With DFT-PBE, we obtain for LaScAl2O6 (space group P-3m1) an a of 3.481 Å, a lattice parameter c of 11.54 Å, a density ρ of 4.577 g/cc, a mean distance to the closest neighbouring atom of 1.947 Å, a minimum first-shell coordination distance d_min of La of 2.360 Å and a longest La bond length in the first coordination shell of 2.360 Å. Calculations on rhombohedral GeSc2Se2Te2 (space group R3m) (at 1 GPa) with PBE+D3(BJ) yield a volume of 25.7 A^3/atom.